First-principles data

We ran r2SCAN molecular dynamics on the recoil ejection of Cl from the surface of Cl-substituted a-HfO2 that started with 6.7 OH per nm², with 1.7 Cl per nm² replacing OH (one trajectory with 6.859 eV imparted along the outward normal to Cl lying 2.32 Å below the uppermost atom and held to the surface by 2 Cl-Hf bonds, 1.19 nm² surface cell at 0 K) (remark: a learned potential made the glass) and found that its kinetic energy of Cl along the surface normal at t = 8.74 fs is 6.40 eV, its kinetic energy of Cl along the surface normal at t = 17.74 fs is 5.62 eV, its kinetic energy of Cl along the surface normal at t = 26.74 fs is 4.89 eV, its kinetic energy of Cl along the surface normal at t = 37.24 fs is 4.19 eV, its kinetic energy of Cl along the surface normal at t = 47.74 fs is 3.64 eV and its kinetic energy of Cl along the surface normal at t = 59.74 fs is 3.16 eV.